Calculated properties

Within HISS, a Ge dangling bond (backed by two Si and one Ge) with added OH near the interface of SiO2 on relaxed Si0.5Ge0.5(001) (0.9 Å into the Si0.5Ge0.5 from interface 1) (remark: one site in one model; shallow levels aren't counted; a lower structure may be missing) is found to have a stable charge across the gap of Si0.5Ge0.5 of 0.00 e.